Computed values

Within binary-encounter-Bethe (BEB) theory on Hartree-Fock orbitals with an ωB97M-V threshold, gaseous AgBr (name: silver monobromide) (remark: not checked against measurements; its ionization threshold is unsure; Hartree-Fock's electronic state may differ from DFT's) is found to have a peak electron-impact total ionization cross section (TICS) of 9.84 Å² and an electron energy at the ionization cross section maximum of 64 eV.